[r2SCAN ΔSCF] amorphous InGaZnO4 quenched at 3 K/ps, O atom (of a hydroxyl; neighbours In at 2.19 Å (which has 6 O), In at 2.20 Å (5 O), In at 2.29 Å (5 O); H at 0.997 Å; 1.0 Å from the defect) at interstitial H (charge +1; as a hydroxyl; nearest metals In at 2.5 Å, In at 2.7 Å, In at 2.7 Å, Zn at 2.7 Å and Ga at 2.7 Å) (remark: a learned potential made the glass; without the cell's charged background, about 0.2 eV higher per unit of positive charge): core-electron binding energy shift ΔCEBE of O 1s from the O mean in the defect-free film = 1.60 eV